Computed values

Task: estimate the DFT-PBEsol result for tetragonal Mg2CoPtCu4 [#139] (remark: not the ground state).
Answer: bulk modulus B 138 GPa

Task: estimate the DFT-PBEsol result for Sr4GeSe5 [I4].
Answer: bulk modulus B 44 GPa